Calculated properties

zinc-blende InAs (F-43m)
functional: r2SCAN
remark: the host's gap nearly or wholly closes in this functional
In–As bond-stretching force constant (4 nearest As neighbours): 5.2 eV/Å²

amorphous Si₃N₄ with 4.3 NH₂ and 4.3 NH per 100 Å² of surface, tetrakis(dimethylamido)hafnium adsorbed, A = 1.16 nm² per cell
functional: r²SCAN+rVV10
remark: one patch of a glass that a learned potential made; the adsorbed molecule has a nearly broken bond; the slab has a lower form
nearest-neighbour distance from the molecule's N to surface Si: 1.94 Å
nearest-neighbour distance from the molecule's Hf to surface N: 2.43 Å
Δd_max(Hf–N)/d_0 upon adsorption: 20 %
adsorbate net charge from Bader analysis: -0.08 e